Computed values

| formula | space group | system | method | remark | result |
|---|---|---|---|---|---|
| NbNiP2 | P63/mmc | tungsten substituting for niobium, site fraction 1/8 | r2SCAN-L | - | DOS near EF (about ±0.4 eV) 0.392 states/eV per atom |
| AlMn3Sc2 | R-3m | - | optB86b-vdW | - | DOS near EF (about ±0.4 eV) 0.985 states/eV per atom |
| IrCo2Mn3Si6 | C2/m | - | DFT-HSE06 | - | DOS near EF (about ±0.4 eV) 0.139 states/eV per atom; Voigt–Reuss–Hill shear modulus 86.45 GPa; VRH-averaged elastic modulus E 233.6 GPa; highest zone-center phonon frequency of the computed cell 430.3 cm^-1; mixing enthalpy with respect to P4/mmm MnCoSi2 and P4/mmm MnIrSi2 20.23 meV/atom; Poisson's ratio (Voigt–Reuss–Hill average) 0.351 |
| Pd18Ta2Cd3Mg | I4mm | - | DFT-r2SCAN | - | DOS near EF (about ±0.4 eV) 0.638 states/eV per atom; mixing enthalpy with respect to P4/mmm Mg2TaPd9 and P4/mmm Cd2TaPd9 0.695 meV/atom |
| IrFe3Sc2 | R-3m | cobalt substituting for iron, site fraction 1/12 | DFT-PBEsol | - | DOS near EF (about ±0.4 eV) 0.932 states/eV per atom; DOS spin polarization near EF -14.52 %; total spin magnetic moment of the cell 18.35 μ_B; largest single-site spin moment (m_max) 1.835 μ_B |
| TaHf4Sb4 | I4/m | - | MS1 | - | DOS near EF (about ±0.4 eV) 0.734 states/eV per atom |
| CuScGe | P-62m | indium substituting for germanium (next to 6 Cu and 3 Sc), dopant: In, 16.7% | DFT-r2SCAN | - | DOS near EF (about ±0.4 eV) 0.294 states/eV per atom |
| CuIrO4 | I41md | neutral oxygen-site vacancy (next to 1 Cu and 2 Ir), 24 atoms/cell | DFT-r2SCAN | - | DOS near EF (about ±0.4 eV) 0.592 states/eV per atom |
| Mg2Ir5CuB2 | P4/mbm | Zn substituting for Ir (4-fold site), 1 in 20 | DFT-PBEsol | doubtful | DOS near EF (about ±0.4 eV) 0.433 states/eV per atom |
| Mo2TiHfN2 | Pm | neutral antisite hafnium on the titanium sublattice, 24 atoms/cell | DFT-HSE06 | - | DOS near EF (about ±0.4 eV) 0.333 states/eV per atom |
| NbZrN2 | P63mc | hafnium substituting for zirconium, dopant: Hf, 12.5% | BEEF-vdW | doubtful: the cells may differ in a second way, such as a distortion that only some of them made, so their differences needn't come from the stated change | DOS near EF (about ±0.4 eV) 0.391 states/eV per atom |
| Mo3Ti2 | R-3m | niobium substituting for molybdenum (8-fold site), site fraction 1/21 | r2SCAN+rVV10 | - | DOS near EF (about ±0.4 eV) 1.003 states/eV per atom |
| Sc3AsTe3 | P21/m | neutral arsenic-site vacancy, 28 atoms/cell | DFT-PBEsol | - | DOS near EF (about ±0.4 eV) 0.336 states/eV per atom |
| Pt10GeSi4 | C2/m | copper substituting for platinum (next to 1 Ge, 6 Pt and 3 Si), dopant: Cu, 10% | DFT-PBEsol | - | DOS near EF (about ±0.4 eV) 0.295 states/eV per atom |
| RhBa6Sb2 | P31m | neutral barium-site vacancy (12-fold site), 27 atoms/cell | DFT-r2SCAN | - | DOS near EF (about ±0.4 eV) 0.695 states/eV per atom |
| Nb6VPd | I4/mmm | - | DFT-PBEsol | - | DOS near EF (about ±0.4 eV) 1.020 states/eV per atom |